In experiments on AuSn2 (ε, Pbca), the formation enthalpy is -42.43 kJ/mol, or -0.1466 eV/atom (273 K). At the r2SCAN+rVV10 level, AuSn2 (R-3m) shows a heat of formation of -0.06 eV per atom.